Relaxed structures from a DFT study of Ge on Al's site next to Ti on Al's site in AlN (P63mc)

They can include metastable forms, forms that only their symmetry keeps from distorting, and reference structures, such as a clean host or a free molecule. Many lattices were held, and may come from another functional. Learned potentials proposed many of the starting structures, and made any amorphous part.

A supercell with the defect (78 Al, 1 Ge, 80 N and 1 Ti atoms, charge -1, net moment 1 μB), relaxed in HSE06:
160
Lattice="-12.4285 0 0 6.2142 -5.3817 9.9579 -1.5536 13.4542 0" pbc="T T T"
Al -12.421 1.766 0.029
Al -9.332 1.774 0.012
Al -10.872 4.477 0.01
Al -12.425 7.179 0.009
Al -9.33 7.18 0.004
Al -10.896 9.883 0.021
Al -7.781 9.873 0.008
Al -4.667 9.87 0
Al -9.348 12.557 0.014
Al -6.233 12.553 0.006
Ge -12.58 12.47 0.078
N -1.544 9.781 1.849
N -7.738 -0.903 1.909
N -4.658 -0.898 1.901
N -1.618 -0.849 1.851
N -9.308 1.819 1.907
N -6.219 1.788 1.899
N -3.107 1.809 1.896
N 0.023 1.791 1.931
N -10.871 4.484 1.908
N -7.756 4.49 1.887
N -4.662 4.483 1.882
N -1.553 4.486 1.895
N -9.323 7.177 1.902
N -6.211 7.181 1.891
N -3.115 7.167 1.892
N 0.013 7.17 1.905
N -10.868 9.888 1.923
N -7.766 9.869 1.907
N -4.655 9.872 1.898
Ti -1.346 11.779 2.307
Al -7.775 0.89 2.508
Al -4.656 0.898 2.482
Al -1.558 0.905 2.498
Al -9.305 3.605 2.487
Al -6.208 3.583 2.471
Al -3.109 3.595 2.481
Al -0.006 3.596 2.5
Al -10.875 6.275 2.491
Al -7.761 6.282 2.47
Al -4.661 6.274 2.472
Al -1.556 6.284 2.478
Al -9.317 8.968 2.495
Al -6.205 8.975 2.481
Al -3.097 8.969 2.485
Al 0.005 8.965 2.501
Al -7.743 11.664 2.502
Al -4.647 11.67 2.495
Al -10.83 1.019 2.668
Al -10.748 11.639 2.668
N -10.646 -0.765 2.791
N -6.177 -1.789 4.401
N -3.101 -1.787 4.394
N -7.765 0.896 4.412
N -4.654 0.899 4.389
N -1.554 0.911 4.403
N -9.308 3.612 4.383
N -6.204 3.582 4.371
N -3.109 3.593 4.385
N -0.021 3.619 4.398
N -7.762 6.277 4.372
N -4.661 6.275 4.373
N -1.562 6.287 4.381
N 1.546 6.275 4.385
N -9.302 8.95 4.387
N -6.205 8.976 4.38
N -3.106 8.963 4.384
N 0.011 8.966 4.401
N -0.033 -1.815 4.49
N -9.17 -1.877 4.558
N 1.553 1.068 4.558
Al 1.594 -0.875 4.777
Al -7.753 4.482 4.949
Al -6.21 7.181 4.946
Al -4.637 -0.895 4.988
Al -1.535 -0.899 4.99
Al -9.29 1.838 5.043
Al -6.206 1.793 4.978
Al -3.107 1.799 4.982
Al -0.029 1.84 5.039
Al -4.661 4.486 4.966
Al -1.567 4.502 4.981
Al 1.552 4.482 4.976
Al -9.325 7.167 4.951
Al -3.112 7.181 4.968
Al -0.008 7.175 4.977
Al 1.577 9.821 5.038
Al -7.762 9.868 4.974
Al -4.647 9.874 4.97
Al -1.552 9.878 4.986
Al -7.708 -0.896 5.051
N 1.572 -0.889 6.835
N -7.764 4.458 6.834
N -9.347 7.18 6.836
N -6.229 7.169 6.837
N -6.213 -3.592 6.874
N -3.108 -3.593 6.873
N -0.002 -3.611 6.899
N 3.106 -3.62 6.925
N -7.728 -0.887 6.937
N -4.653 -0.9 6.891
N -1.568 -0.885 6.903
N -6.203 1.793 6.88
N -3.115 1.803 6.887
N -0.029 1.814 6.928
N 3.138 1.806 6.925
N -4.665 4.488 6.864
N -1.567 4.492 6.885
N 1.549 4.48 6.875
N -3.122 7.175 6.87
N -0.017 7.166 6.877
Al 0.023 -1.785 7.406
Al 3.102 -1.789 7.428
Al 1.555 0.886 7.424
Al -7.799 6.259 7.361
Al -4.681 6.284 7.438
Al -6.215 8.953 7.44
Al -6.196 -1.807 7.494
Al -3.102 -1.8 7.474
Al -7.75 0.903 7.498
Al -4.658 0.894 7.475
Al -1.567 0.899 7.486
Al -6.212 3.587 7.454
Al -3.118 3.595 7.474
Al -0.011 3.601 7.485
Al 3.107 3.594 7.472
Al -1.572 6.283 7.471
Al 1.541 6.277 7.454
Al -3.111 8.967 7.471
Al -0.009 8.957 7.484
Al 3.114 8.96 7.471
N -7.899 6.203 9.201
N -4.667 -4.52 9.337
N -0.001 -1.799 9.344
N -4.696 6.289 9.335
N 1.516 6.274 9.348
N -1.567 -4.493 9.376
N 1.547 -4.492 9.383
N 4.669 -4.485 9.364
N -6.202 -1.818 9.392
N -3.114 -1.812 9.377
N 3.11 -1.797 9.354
N -4.662 0.891 9.376
N -1.567 0.899 9.383
N 1.546 0.892 9.351
N 4.669 0.897 9.391
N -6.21 3.586 9.352
N -3.126 3.599 9.379
N -0.014 3.598 9.381
N 3.083 3.574 9.361
N -1.583 6.282 9.371
Al -0.008 -3.587 9.95
Al 3.108 -3.586 9.947
Al -1.55 -0.907 9.94
Al 1.552 -0.902 9.928
Al 4.662 -0.908 9.95
Al 0 1.792 9.942
Al 3.095 1.784 9.948
Al 4.644 4.449 9.929
Al 3.064 7.175 9.928
